Simulation summary

ScTi$_2$S$_4$Cl$_3$ (P$\bar{3}$)
functional: r2SCAN+D4
theoretical Kane energy parameter of the lowest vertical band-to-band transition: 0.00 eV

Mg$_2$MoTe$_2$Cl$_4$ (P3m1)
functional: r2SCAN+rVV10
theoretical Kane energy parameter of the lowest vertical band-to-band transition: 1.40 eV

potassium oxide (K$_2$O) (P4$_2$/mnm)
functional: DFT (r2SCAN)
theoretical Kane energy parameter of the lowest vertical band-to-band transition: 0.00 eV

Li2BeO2 (P-3m1), gap: HSE06, wavelength: 589, thickness: 500
functional: r2SCAN+rVV10
theoretical Kane energy parameter of the lowest vertical band-to-band transition: 4.37 eV

InSnF3 (P21/c)
functional: DFT (r2SCAN)
theoretical Kane energy parameter of the lowest vertical band-to-band transition: 0.24 eV

Cu2ZnGeSe4 (I-4), gap: HSE06, wavelength: 954, thickness: 500
functional: DFT (r2SCAN)
theoretical Kane energy parameter of the lowest vertical band-to-band transition: 1.81 eV

HgCd2Br6 (C2/m)
functional: r2SCAN+rVV10
theoretical Kane energy parameter of the lowest vertical band-to-band transition: 0.00 eV

tetraindium tritelluride (In$_4$Te$_3$) (Pnnm)
functional: r2SCAN+rVV10
theoretical Kane energy parameter of the lowest vertical band-to-band transition: 1.46 eV